ordered Ge0.5Si0.5O2 in P-42_1m was studied in PBEsol, where its theoretical energy band gap equals 2.83 eV.

Ag1 Pt1 W2 in Pmm2 (on the lattice of W2CoPt) was studied in PBEsol, where its theoretical energy band gap equals 0.00 eV.

Within PBE, ordered Hf0.5Zr0.5Ge0.5Si0.5O4 in I-4 (-2.4% uniaxial strain along [001]) (remark: doubtful: the k-points may have missed a band edge, or a crossing of bands) is found to have a theoretical energy band gap of 4.16 eV.

Co3 Ru1 Si8 in R-3m (at 7.5 GPa) was studied in AM05, where its theoretical energy band gap equals 0.00 eV.